CsBiSTe [No. 160]
functional: DFT (PBEsol)
bulk modulus: 33 GPa

Mo2Zn9Al3 [No. 164], neutral vacancy on the Zn sublattice (V_Zn) (next to 2 Mo and 8 Zn), 42-atom cell
functional: DFT (PBEsol)
density of states within about 0.4 eV of the Fermi level: 0.227 states/eV per atom

β-Hg [I4/mmm], neutral Hg vacancy, 32-atom cell, from the pure elements
functional: vdW-DF2
remark: doubtful: it includes the strain energy of another functional's geometry
defect formation energy: -0.86 eV

Hg2Zn2S3Se [No. 6], neutral vacancy on the Zn sublattice (V_Zn) (next to 3 S and 1 Se), 32-atom cell, from the pure elements
functional: MACE-MPA-0+D3(BJ) (machine-learned potential)
defect formation energy: 2.69 eV

KLi3Ta4O12 [No. 204]
functional: r2SCAN meta-GGA
lattice constant a: 7.617 Å

LaIrAl [Pnma], (010) surface, 6.4 Å film
functional: r2SCAN+SOC
work function: 3.18 eV

Hf4TaN4 [No. 87], (101) facet, 11.4 Å film
functional: r2SCAN meta-GGA
surface energy: 2.60 J/m2

Sr3ZnIn [No. 63]
functional: vdW-DF
remark: doubtful: it includes the strain energy of another functional's geometry
energy of formation: -0.36 eV/atom

PdAgO3 [Cmmm]
functional: HSE06 hybrid DFT
density of states within about 0.4 eV of the Fermi level: 0.283 states/eV per atom

BaSr8MgLa2 [No. 44]
functional: r2SCAN meta-GGA
density: 3.180 g/cm³
mean distance to the nearest neighbour: 3.931 Å
lattice constant a: 12.34 Å
lattice constant b: 13.45 Å
lattice constant c: 7.177 Å
mean distance from Ba to its 12 nearest neighbours: 4.194 Å

TiMo3Te8 [No. 8], neutral vacancy on the Te sublattice (V_Te) (site 2 of 4), 24-atom cell, from the pure elements
functional: DFT-LDA
remark: doubtful: it includes the strain energy of another functional's geometry
defect formation energy: 3.33 eV

Mg8In [No. 139], neutral interstitial B atom (B_i), 27-atom cell, Mg-rich
functional: OFR2
remark: doubtful: it includes the strain energy of another functional's geometry
defect formation energy: 0.93 eV

Ta2Ru3Pd3 [No. 47], substitutional Ni impurity at the Pd site (Ni_Pd) (next to 2 Pd, 6 Ru and 4 Ta), 1 in 12
functional: HSE06 hybrid DFT
substitution energy: 0.37 eV

Ag2NiO2 [No. 166]
functional: WC
density of states within about 0.4 eV of the Fermi level: 0.470 states/eV per atom
largest spin moment on one atom: 0.437 μB

ordered Ba0.5Ca0.5Pb2 [No. 62]
functional: r2SCAN meta-GGA
energy of formation: -0.51 eV/atom

Sr2Ag [I4/mcm], (101) surface, 10.5 Å film
functional: HSE12s
remark: doubtful: it includes the strain energy of another functional's geometry
surface energy: 0.41 J/m2

Sr2Pd3 [No. 15], substitutional Ca impurity at the Sr site (Ca_Sr), 1 in 12
functional: r2SCAN+rVV10
density of states within about 0.4 eV of the Fermi level: 0.288 states/eV per atom

c-Zr3N4 [I-43d], Rh substituting for Zr, 1 in 12
functional: HSE06 hybrid DFT
theoretical widest gap near the Fermi level: 1.365 eV
theoretical gap between filled and empty levels: 0.000 eV
experiment: undoped Zr3N4 (cubic (c-Zr3N4), I-43d): band gap = 1.6 eV

Ca2PtAu [No. 38], substitutional La impurity at the Ca site (La_Ca) (next to 4 Au and 3 Pt), 1 in 12
functional: SevenNet-0 (machine-learned potential)
substitution energy: -0.52 eV

MgMnBi2S4Br2 [No. 12], (010) facet, 7.8 Å film
functional: HSE06 hybrid DFT
remark: not the ground state
largest spin moment on one atom: 4.542 μB

WMo3S4Te4 [No. 8], neutral vacancy on the Te sublattice (V_Te) (site 1 of 4), 24-atom cell
functional: DFT (PBEsol)
net spin moment of the cell: 0.000 μB
largest spin moment on one atom: 0.000 μB

Zr5Sb3Se [P63/mcm]
functional: SOGGA
density of states within about 0.4 eV of the Fermi level: 0.571 states/eV per atom

TaNi7 [No. 187], neutral interstitial N atom (N_i), 24-atom cell
functional: r2SCAN meta-GGA
density of states within about 0.4 eV of the Fermi level: 1.093 states/eV per atom

Sr3Pt4Ge2 [No. 12]
functional: r2SCAN+D3(BJ)
theoretical band gap: 0.00 eV